Simulation summary

## Ni11BeGe4 (I41/amd)
r²SCAN results
upshift of the highest-wavenumber Raman line at 1% compressive linear strain: 24.1 cm-1

## ErSi (Pnma)
r²SCAN results
upshift of the highest-wavenumber Raman line at 1% compressive linear strain: 19.5 cm-1

## hexagonal Ni5Ge3 (P63/mcm, hexagonal)
r²SCAN results
upshift of the highest-wavenumber Raman line at 1% compressive linear strain: 14.3 cm-1

## tetragonal BePt6IrTiSi (I4mm, tetragonal)
r²SCAN results
upshift of the highest-wavenumber Raman line at 1% compressive linear strain: 29.7 cm-1

## Rh5SnSi2 (I4/mcm)
GGA-PBEsol results
upshift of the highest-wavenumber Raman line at 1% compressive linear strain: 7.80 cm-1

## ZnSnSb2 (I-42d)
r²SCAN+rVV10 results
upshift of the highest-wavenumber Raman line at 1% compressive linear strain: 11.0 cm-1

## trigonal AlCo2Ge2 (P-3m1, trigonal)
r²SCAN+rVV10 results
upshift of the highest-wavenumber Raman line at 1% compressive linear strain: 18.8 cm-1

## orthorhombic Ni3La3Si7 (Amm2, orthorhombic)
r²SCAN results
upshift of the highest-wavenumber Raman line at 1% compressive linear strain: 16.9 cm-1